Computed values

1. Ni₂AuIn₂ [#127]: DFT-r2SCAN volume per atom 16.0 A^3/atom
2. Li2CuBr2Cl [Cmc21]: DFT-r2SCAN heat of formation -1.36 eV per atom
3. ScMg2Pd2 [C2/m]: DFT-r2SCAN spectral reflectance R(λ) at 450 nm 46 %, spectral reflectance R(λ) at 550 nm 56 %, spectral reflectance R(λ) at 633 nm 64 %, spectral reflectance R(λ) at 650 nm 65 %
4. CuHTe [#2]: r2SCAN+rVV10 wavelength of the reflectance dip 450 nm, reflectivity at the bottom of the spectral dip 17 %
5. BaCuZnP2 [C2/m]: DFT-r2SCAN (remark: elastically unstable) C44 -3.4 GPa, C55 25.8 GPa, C66 31.2 GPa, C15 9.7 GPa, C25 -0.1 GPa, C35 -4.7 GPa
6. C₆H₁₀Cl₆N₄Sn [#14]: r2SCAN+rVV10 conduction-band density-of-states effective mass 1.9 mₑ, conduction-band effective DOS at 300 K 6.7e+19 cm^-3, gap to the next-higher conduction band 0.07 eV, effective hole mass 4.1 mₑ, effective hole mass for density of states calculations 4.0 mₑ, valence band effective density of states Nv at 300 K 2e+20 cm^-3
7. C₂O₂Cl₄ [#14]: r2SCAN+rVV10 heat of formation -0.62 eV per atom
8. MnHCl₄ [#15]: r2SCAN+U+rVV10 site-averaged Mn spin moment (incl. induced contributions) 4 Bohr magnetons
9. MgAuIn [#216]: DFT-r2SCAN calculated electronic band gap Eg with SOC included 0.00 eV
10. 84R-SiC [#160]: DFT-r2SCAN convex hull distance ΔE_hull 0.0 meV atom⁻¹, E_coh 6.44 eV per atom, D_calc 3.22 g/cm³ [measured: density = 3.21 g/cm³ (84R); SiC (phase not stated): cohesive energy = 1180 kJ/mol]
11. Ta₂VMo [#225]: DFT-r2SCAN Ta 5d orbital occupancy per atom 4.0, DOS-weighted average of E − EF over occupied Ta 5d states -2.12 eV, V 3d orbital occupancy per atom 3.8, DOS-weighted average of E − EF over occupied V 3d states -1.59 eV, Mo 4d orbital occupancy per atom 5.4, DOS-weighted average of E − EF over occupied Mo 4d states -2.12 eV
12. VAsO₂ [#12]: r2SCAN+U electric field gradient Vzz at V -7.49 ×10²¹ V/m², ηQ(V) 0.43, absolute value of eQV_zz/h at the vanadium nucleus 9.41 MHz, highest V NQR frequency 1.98 MHz, electric field gradient Vzz at As 28.0 ×10²¹ V/m², ηQ(As) 0.02
13. RbMnSn2Br8 [P-1]: DFT-HSE06 calculated bandgap energy 0.00 eV
14. Sc₂AgZn₁₆ [#160]: DFT-r2SCAN C11 174 GPa, C12 66.1 GPa, C13 58.8 GPa, C33 179 GPa, C44 48.7 GPa, C14 -4.2 GPa
15. Ca₂MgNi₂ [#15]: DFT-r2SCAN electric field gradient Vzz at Ca 2.48 ×10²¹ V/m², ηQ(Ca) 0.60, absolute value of eQV_zz/h at the calcium nucleus 2.44 MHz, highest Ca NQR frequency 0.504 MHz, electric field gradient Vzz at Mg -1.42 ×10²¹ V/m², ηQ(Mg) 0.57
16. Rb₂U₃TcO₁₂ [#166]: DFT-r2SCAN hole effective mass in the ab plane 2.1 mₑ, c-axis hole effective mass 2.0 mₑ